Calculated properties

HISS gives the complex formed by Ti on the Hf site and a N interstitial defect in baddeleyite-type HfO2 (spin magnetic moments of 1 and 0 μB in charge states +2 and +1, respectively) (remark: a lower electronic state was found; other motions may carry the capture; such barriers missed their lab check, and real ones can be far lower) an E_b (Marcus), electron capture, q = +2 of 0.36 eV. r²SCAN gives Cr on the Si site in orthorhombic Si2N2O (#36) (spin magnetic moments of 2 and 3 μB in charge states 0 and -1, respectively) (remark: such barriers missed their lab check, and real ones can be far lower) an E_b (Marcus), electron capture, q = 0 of 0.58 eV and a nonradiative hole capture barrier in the Marcus approximation, charge state -1 before capture of 0.87 eV. r²SCAN predicts that As on Si's site next to interstitial Si in diamond cubic Si (Fd-3m) (net spin 1 μB at charge +2 and 0 μB at charge +1, in a metastable form at charge +1) (remark: one charge is never the lowest (negative U); it has rearranged away from the named sites; the pair isn't bound at some charges; such barriers missed their lab check, and real ones can be far lower) has an E_b (Marcus), electron capture, q = +2 of 0.19 eV, a classical hole-capture energy barrier from the crossing of the configuration-coordinate curves, initial charge +1 of 0.01 eV and a nonradiative hole capture barrier in the Marcus approximation, charge state +1 before capture of 0.01 eV. DD-r2SCAN predicts that C on O's site next to a vacancy of O in alpha-Al2O3 (R-3c) (net spin 1 μB at charge +1 and 0 μB at charge 0, in a metastable form at charge +1) (remark: such barriers missed their lab check, and real ones can be far lower) has an E_b (Marcus), electron capture, q = +1 of 2.45 eV. HISS gives the complex formed by a substitutional As dopant and a vacancy in Ge-I (spin magnetic moments of 1 and 0 μB in charge states 0 and -1, respectively) (remark: the spin is unsure; a lower electronic state was found; other motions may carry the capture; such barriers missed their lab check, and real ones can be far lower) an E_b (Marcus), electron capture, q = 0 of 0.24 eV. HISS predicts that Co on Ti's site in anatase TiO2 (I41/amd) (net spin 2 μB at charge +1 and 1 μB at charge 0) (remark: the same atoms are lower as another defect; a lower electronic state was found; such barriers missed their lab check, and real ones can be far lower) has an E_b (Marcus), electron capture, q = +1 of 0.46 eV. HISS gives the complex formed by P on the C site and Ti on the Si site in 4H-SiC (on the quasi-cubic site of C and the quasi-cubic site of Si, net spin 0 μB at charge +1 and 1 μB at charge 0) (remark: such barriers missed their lab check, and real ones can be far lower) an E_b (Marcus), electron capture, q = +1 of 0.35 eV and a nonradiative hole capture barrier in the Marcus approximation, charge state 0 before capture of 2.34 eV. HISS predicts that the complex formed by Mg on the Al site and the Al vacancy in wurtzite AlN (spin magnetic moments of 2 and 1 μB in charge states -2 and -3, respectively) (remark: the pair isn't bound at some charges; such barriers missed their lab check, and real ones can be far lower) has an E_b (Marcus), electron capture, q = -2 of 1.50 eV and a nonradiative hole capture barrier in the Marcus approximation, charge state -3 before capture of 1.75 eV.